First-principles data

Within r2SCAN+rVV10 with HSE06 band edges, matlockite-type PbBrF(001) on cubic PtP₂(100) (remark: this method missed its lab check) is found to have a conduction-band offset (PbBrF minus PtP₂) of -0.06 eV.
pyrochlore La₂Zr₂O₇(110) on cubic PbS(110) was studied in r2SCAN+rVV10 with HSE06 band edges (remark: this method missed its lab check), where its conduction-band offset (La₂Zr₂O₇ minus PbS) equals 2.80 eV.